DFT results

| compound | space group | system | method | ¹⁴N principal hyperfine coupling constant (smallest in magnitude) [MHz] | ¹⁴N A-tensor eigenvalue of intermediate magnitude [MHz] | ¹⁴N HFC tensor principal value of greatest magnitude [MHz] | core polarisation term of the ¹⁴N isotropic HFCC [MHz] |
|---|---|---|---|---|---|---|---|
| gallium(III) nitride | - | point defect Ni_Ga, charge 0, spin 3/2, about C3v symmetry, nucleus: N with 1 Ni at 1.95 Å and 3 Ga at 1.95 Å, 1.95 Å from the atom with the most spin, mean of 4 alike | HSE06 | 7.59 | 7.85 | 15.7 | -3.46 |
| beta-Si3N4 | P63/m | Mg on Si's site next to interstitial H, charge 0, spin 1/2, about Cs symmetry, nucleus: N with 3 Si at 1.74 to 1.77 Å, 2.83 Å from the atom with the most spin, mean of 2 alike | HSE06 | 1.24 | 1.25 | 16.6 | -4.96 |
| orthorhombic disilicon dinitride oxide | #36 | point defect B_Si, charge 0, spin 1/2, about C1 symmetry, nucleus: N with 1 B at 1.56 Å and 2 Si at 1.72 Å, 2.6 Å from the atom with the most spin | HSE06 | -1.02 | -1.34 | 6.57 | -2.53 |
| aluminium nitride | - | point defect Al_i, charge 0, spin 1/2, about Cs symmetry, nucleus: N with 5 Al at 1.85 to 2.11 Å, 3.26 Å from the atom with the most spin | HSE06 | 26.8 | 26.9 | 35.2 | -2.06 |